Crystal, Space group, Theory, Result
monoclinic Pd8Cu2Ge (palladium copper germanide), C2/m, r²SCAN, stiffness matrix element C11 259 GPa; stiffness matrix element C12 145 GPa; stiffness matrix element C13 124 GPa; stiffness matrix element C22 195 GPa; stiffness matrix element C23 159 GPa; stiffness matrix element C33 254 GPa
monoclinic Ca2TaMoO6 (calcium tantalum molybdenum oxide), P21/c, r2SCAN+U, stiffness matrix element C44 86.2 GPa; stiffness matrix element C55 71.9 GPa; stiffness matrix element C66 115 GPa; stiffness matrix element C15 -4.0 GPa; stiffness matrix element C25 -10.1 GPa; stiffness matrix element C35 21.3 GPa
triclinic P2Se7, P-1, r2SCAN+rVV10, stiffness matrix element C11 24.7 GPa; stiffness matrix element C12 8.7 GPa; stiffness matrix element C13 9.2 GPa; stiffness matrix element C22 46.3 GPa; stiffness matrix element C23 9.6 GPa; stiffness matrix element C33 20.0 GPa
trigonal Al2WO6 (aluminum tungsten oxide), P-31m, r²SCAN, stiffness matrix element C11 488 GPa; stiffness matrix element C12 148 GPa; stiffness matrix element C13 174 GPa; stiffness matrix element C33 462 GPa; stiffness matrix element C44 233 GPa; stiffness matrix element C15 -28.2 GPa
monoclinic Fe6O7F5, Pm, r2SCAN+U, stiffness matrix element C44 73.4 GPa; stiffness matrix element C55 106 GPa; stiffness matrix element C66 69.8 GPa; stiffness matrix element C15 38.1 GPa; stiffness matrix element C25 3.5 GPa; stiffness matrix element C35 50.9 GPa
LaIr4Zn, P-6m2, r²SCAN, stiffness matrix element C11 319 GPa; stiffness matrix element C12 161 GPa; stiffness matrix element C13 135 GPa; stiffness matrix element C33 413 GPa; stiffness matrix element C44 79.0 GPa
Rh2PdSn4, C2/m, r²SCAN, stiffness matrix element C44 36.4 GPa; stiffness matrix element C55 48.5 GPa; stiffness matrix element C66 59.3 GPa; stiffness matrix element C15 -15.7 GPa; stiffness matrix element C25 -3.5 GPa; stiffness matrix element C35 -2.4 GPa
Ca2(SO4)(OH)2, C2/c, r²SCAN, stiffness matrix element C46 -1.8 GPa
monoclinic Sc6As2Te3Se, C2/m, r²SCAN, stiffness matrix element C46 -7.6 GPa
tetragonal V4W3Mo4 intermetallic, I4/mmm, r²SCAN, stiffness matrix element C11 453 GPa; stiffness matrix element C12 155 GPa; stiffness matrix element C13 161 GPa; stiffness matrix element C33 445 GPa; stiffness matrix element C44 70.7 GPa; stiffness matrix element C66 83.0 GPa
triclinic C6H16Cl6N4O4Re, P-1, r2SCAN+rVV10, stiffness matrix element C44 10.3 GPa; stiffness matrix element C55 10.5 GPa; stiffness matrix element C66 10.0 GPa; stiffness matrix element C14 -1.4 GPa; stiffness matrix element C15 -8.8 GPa; stiffness matrix element C16 -1.9 GPa
monoclinic MnPdO4 (manganese palladium oxide), C2/m, r2SCAN+U+rVV10, stiffness matrix element C11 76.1 GPa; stiffness matrix element C12 29.5 GPa; stiffness matrix element C13 84.0 GPa; stiffness matrix element C22 343 GPa; stiffness matrix element C23 74.4 GPa; stiffness matrix element C33 204 GPa
monoclinic Ag2Au3S3 (silver gold sulfide), C2, r2SCAN+rVV10, stiffness matrix element C11 102 GPa; stiffness matrix element C12 37.3 GPa; stiffness matrix element C13 59.8 GPa; stiffness matrix element C22 38.3 GPa; stiffness matrix element C23 30.0 GPa; stiffness matrix element C33 57.1 GPa
Au5Al2, C2/c, r²SCAN, stiffness matrix element C11 170 GPa; stiffness matrix element C12 126 GPa; stiffness matrix element C13 113 GPa; stiffness matrix element C22 168 GPa; stiffness matrix element C23 112 GPa; stiffness matrix element C33 151 GPa
orthorhombic Hf4ZnIn2 intermetallic, Cmmm, r²SCAN, stiffness matrix element C11 177 GPa; stiffness matrix element C12 77.8 GPa; stiffness matrix element C13 37.2 GPa; stiffness matrix element C22 155 GPa; stiffness matrix element C23 70.4 GPa; stiffness matrix element C33 173 GPa
triclinic Ge7Si25, P1, r²SCAN, stiffness matrix element C11 188 GPa; stiffness matrix element C12 29.2 GPa; stiffness matrix element C13 57.6 GPa; stiffness matrix element C22 188 GPa; stiffness matrix element C23 57.6 GPa; stiffness matrix element C33 159 GPa
monoclinic Cr2OSe, P21/m, r²SCAN, stiffness matrix element C44 8.8 GPa; stiffness matrix element C55 45.9 GPa; stiffness matrix element C66 9.9 GPa; stiffness matrix element C15 -10.4 GPa; stiffness matrix element C25 -20.2 GPa; stiffness matrix element C35 -25.7 GPa
triclinic BaSrYWO6, P-1, r2SCAN+U, stiffness matrix element C24 -6.0 GPa; stiffness matrix element C25 1.3 GPa; stiffness matrix element C26 2.1 GPa; stiffness matrix element C34 -5.7 GPa; stiffness matrix element C35 0.3 GPa; stiffness matrix element C36 -13.7 GPa
triclinic C15H24N2O4, P1, r2SCAN+rVV10, stiffness matrix element C44 4.2 GPa; stiffness matrix element C55 4.2 GPa; stiffness matrix element C66 8.1 GPa; stiffness matrix element C14 -1.3 GPa; stiffness matrix element C15 0.3 GPa; stiffness matrix element C16 2.9 GPa
Sr2SmCu2TaO8, P4/mmm, r²SCAN, stiffness matrix element C11 365 GPa; stiffness matrix element C12 113 GPa; stiffness matrix element C13 72.6 GPa; stiffness matrix element C33 193 GPa; stiffness matrix element C44 54.2 GPa; stiffness matrix element C66 99.6 GPa
MgPt2RhO6, Cmmm, r²SCAN, stiffness matrix element C44 39.6 GPa; stiffness matrix element C55 70.8 GPa; stiffness matrix element C66 115 GPa
monoclinic CsUO3Cl, P21/m, r²SCAN, stiffness matrix element C11 50.3 GPa; stiffness matrix element C12 18.8 GPa; stiffness matrix element C13 11.6 GPa; stiffness matrix element C22 96.4 GPa; stiffness matrix element C23 9.1 GPa; stiffness matrix element C33 28.4 GPa
tetragonal La4Y5 intermetallic, I4/mmm, r²SCAN, stiffness matrix element C11 64.7 GPa; stiffness matrix element C12 4.0 GPa; stiffness matrix element C13 22.4 GPa; stiffness matrix element C33 44.7 GPa; stiffness matrix element C44 31.7 GPa; stiffness matrix element C66 10.7 GPa
tetragonal TaNi2Pd intermetallic, I4/mmm, r²SCAN, stiffness matrix element C11 326 GPa; stiffness matrix element C12 212 GPa; stiffness matrix element C13 184 GPa; stiffness matrix element C33 319 GPa; stiffness matrix element C44 131 GPa; stiffness matrix element C66 108 GPa
monoclinic La4SnAs2S, P2/m, r2SCAN+rVV10, stiffness matrix element C44 51.1 GPa; stiffness matrix element C55 52.7 GPa; stiffness matrix element C66 41.2 GPa; stiffness matrix element C15 -21.1 GPa; stiffness matrix element C25 19.9 GPa; stiffness matrix element C35 -1.1 GPa
orthorhombic NaMoO(P2O7), P212121, r2SCAN+U, stiffness matrix element C44 30.0 GPa; stiffness matrix element C55 56.0 GPa; stiffness matrix element C66 10.5 GPa
monoclinic CaAgP (calcium silver phosphide), P21/m, r²SCAN, stiffness matrix element C46 0.7 GPa
orthorhombic LaCo2In5 intermetallic, Immm, r²SCAN, stiffness matrix element C11 115 GPa; stiffness matrix element C12 50.3 GPa; stiffness matrix element C13 38.3 GPa; stiffness matrix element C22 114 GPa; stiffness matrix element C23 56.1 GPa; stiffness matrix element C33 102 GPa
orthorhombic Sr2AuGa3 intermetallic, Pmm2, r²SCAN, stiffness matrix element C44 37.3 GPa; stiffness matrix element C55 25.7 GPa; stiffness matrix element C66 30.2 GPa
triclinic Au5Si (gold silicide), P1, r²SCAN, stiffness matrix element C45 4.3 GPa; stiffness matrix element C46 -1.6 GPa; stiffness matrix element C56 2.5 GPa
monoclinic InGaSn3 intermetallic, P21/m, r²SCAN, stiffness matrix element C46 2.4 GPa
orthorhombic CaSn4 intermetallic, Cmcm, r²SCAN, stiffness matrix element C11 73.5 GPa; stiffness matrix element C12 47.5 GPa; stiffness matrix element C13 36.4 GPa; stiffness matrix element C22 66.2 GPa; stiffness matrix element C23 28.6 GPa; stiffness matrix element C33 65.1 GPa